Computed values

Calculations on Mn2Fe2HfZrSi4 (C222) (sheared by +3.6% between the [010] and [001] axes) with SOGGA yield a magnetic moment of 0.77 μB per atom.
Calculations on PbMnF6 (R-3) with DD-RSH-CAM yield a magnetic moment of 0.38 μB per atom.
Calculations on Cu2SnSiO6 (Pmm2) (+2.25% shear strain between [100] and [010]) with GGA-PBEsol (remark: not the ground state; doubtful: it relaxed to a cell whose proportions differ from the given one's by over 8%) yield a magnetic moment of 0.19 μB per atom.
With r2SCAN meta-GGA, we obtain for HfCo2Ag (P4/mmm) a magnetic moment of 0.22 μB per atom.
Calculations on HgMn3SeTe3 (P3m1) (same cell size and shape as HgZn3SeTe3) with HSE06 hybrid DFT yield a magnetic moment of 1.88 μB per atom.
With AM05, we obtain for CrPbS2 (R-3m) a magnetic moment of 0.70 μB per atom.
With r2SCAN+rVV10, we obtain for Ni2Pd7 (Fmmm) a magnetic moment of 0.48 μB per atom.
With HSE06 hybrid DFT, we obtain for Hf2ZrCo3Ni3Ga3 (Imm2) a magnetic moment of 0.50 μB per atom.
With HSE06 hybrid DFT, we obtain for CoNbO3 (R-3) (remark: not the ground state) a magnetic moment of 0.40 μB per atom.
Calculations on Fe5Ga (Cmmm) (under biaxial strain of +0.8% in the (001) plane) with DFT-LDA yield a magnetic moment of 1.83 μB per atom.
Calculations on Li2RuBr6 (R-3) with GGA-PBEsol yield a magnetic moment of 0.22 μB per atom.
Calculations on Cu2FeBr4 (I-42m) with GGA-PBEsol yield a magnetic moment of 0.00 μB per atom.